Simulation summary

tetragonal As₄GaGeInZn (101) in #82 was studied in r²SCAN, where its E_surf equals 0.77 J/m².
Within PBEsol, with HSE06's band energies, tetragonal H₄Na₂Pd in #139 (carriers: electrons) is found to have an electron mobility along the highest-mobility axis (full matrix elements) of 56 cm2/V·s, a μ_e ⊥ c (tetragonal, trigonal or hexagonal) of 36 cm2/V·s, a mobility of electrons along the unique axis c of a uniaxial crystal of 56 cm2/V·s, an electron mobility weighted by the density-of-states effective mass to the power 3/2 of 20 cm2/V·s, a momentum relaxation time τ_m of electrons of 12 fs and an absolute value of the Seebeck coefficient S at n = 10¹⁸ cm⁻³ (n-type, same model) of 430 uV/K.